Formula, Case, Functional, Remark, "Surface reaction energy ΔE, each adsorbate in its own cell [eV]"
the reaction RuO(Me-amd)* → Ru(Me-amd)* + O* on Ru(0001), "Me-amd: N,N'-dimethylacetamidinate", r2SCAN+rVV10//rev-vdW-DF2, this method puts whole depositions too far uphill, -0.24
dissociation of adsorbed CH3CHCH2 into adsorbed CH3CHCH and H on Mo(111), -, optB88-vdW//rev-vdW-DF2, not checked against measurements, -0.11